Computed values

MnVO4 (space group Cmcm) by r²SCAN+U => mean Mn spin magnetic moment including the spin polarization it induces 4 μ_B
cubic perovskite CsEuF3 by r²SCAN+U => mean Eu spin magnetic moment including the spin polarization it induces 6.99 μ_B
KCrP2Se5S2 (space group C2) by r²SCAN+rVV10 => mean Cr spin magnetic moment including the spin polarization it induces 3 μ_B
Nb3CrGa2C2 (space group P3m1) by r2SCAN meta-GGA => mean Cr spin magnetic moment including the spin polarization it induces 2.23 μ_B
Ca2TaMoO6 (space group P21/c) by r²SCAN+U => mean Mo spin magnetic moment including the spin polarization it induces 3 μ_B
Fe2Ta2O7 (space group C2/m) by r²SCAN+U => mean Fe spin magnetic moment including the spin polarization it induces 4 μ_B
CoSn2O5 (space group Cmcm) by r²SCAN+U => mean Co spin magnetic moment including the spin polarization it induces 3 μ_B
BaIrO4 (space group P-1) by r2SCAN meta-GGA => mean Ir spin magnetic moment including the spin polarization it induces 1 μ_B
Ca2MoO4F (space group C2/m) by r²SCAN+U => mean Mo spin magnetic moment including the spin polarization it induces 1 μ_B
MnSeO4 (space group Cmcm) by r²SCAN+U => mean Mn spin magnetic moment including the spin polarization it induces 5 μ_B
C26H28CoN2O10 (space group P-1) by r²SCAN+rVV10 => mean Co spin magnetic moment including the spin polarization it induces 3 μ_B
Ruddlesden-Popper K3Ni2F7 by r²SCAN+U => mean Ni spin magnetic moment including the spin polarization it induces 2 μ_B
LaMgFeSnO6 (space group Pc) by r²SCAN+U => mean Fe spin magnetic moment including the spin polarization it induces 5 μ_B
SrTcF6 (space group R-3m) by r2SCAN meta-GGA => mean Tc spin magnetic moment including the spin polarization it induces 3 μ_B
CsLiRu2O8 (space group C2/m) by r2SCAN meta-GGA => mean Ru spin magnetic moment including the spin polarization it induces 1 μ_B
MgNiF4 (space group Cmmm) by r²SCAN+U => mean Ni spin magnetic moment including the spin polarization it induces 2 μ_B
SrGaWO5 (space group C2/c) by r²SCAN+U => mean W spin magnetic moment including the spin polarization it induces 1 μ_B
C26H18Br2Cl2CuN4O6S2 (space group P-1) by r²SCAN+rVV10 => mean Cu spin magnetic moment including the spin polarization it induces 1 μ_B
Rb2Eu2BiSb (space group P4mm) by r²SCAN+U => mean Eu spin magnetic moment including the spin polarization it induces 6.96 μ_B
Ba2LaOsO6 (space group Fm-3m) by r2SCAN meta-GGA => mean Os spin magnetic moment including the spin polarization it induces 2.86 μ_B
FeBr2Cl (space group Imm2) by r²SCAN+U+rVV10 => mean Fe spin magnetic moment including the spin polarization it induces 5 μ_B
YBi2FeO6 (space group R3) by r²SCAN+U => mean Fe spin magnetic moment including the spin polarization it induces 5 μ_B
Sc6MnGa5 (space group Immm) by r2SCAN meta-GGA => mean Mn spin magnetic moment including the spin polarization it induces 2.32 μ_B
FrTi2Cl7 (space group P21/m) by r²SCAN+U+rVV10 => mean Ti spin magnetic moment including the spin polarization it induces 1 μ_B
CaBiRhO6 (space group P-31c) by r2SCAN meta-GGA => mean Rh spin magnetic moment including the spin polarization it induces 1.97 μ_B
Mn2Ge3O8 (space group C2/m) by r²SCAN+U => mean Mn spin magnetic moment including the spin polarization it induces 5 μ_B
BiCrSe3 (space group P21/m) by r²SCAN+rVV10 => mean Cr spin magnetic moment including the spin polarization it induces 3 μ_B
LaNiRuP2 (space group I-4m2) by r2SCAN meta-GGA => mean Ni spin magnetic moment including the spin polarization it induces 0.54 μ_B
C22H20CoN6O10 (space group P-1) by r²SCAN+rVV10 => mean Co spin magnetic moment including the spin polarization it induces 3 μ_B
Ca2MnTaO6 (space group P-1) by r²SCAN+U => mean Mn spin magnetic moment including the spin polarization it induces 4 μ_B
K2VF5·H2O (space group C2/c) by r²SCAN+U => mean V spin magnetic moment including the spin polarization it induces 2 μ_B
NiIr2O6 (space group P42/mnm) by r2SCAN meta-GGA => mean Ni spin magnetic moment including the spin polarization it induces 1.69 μ_B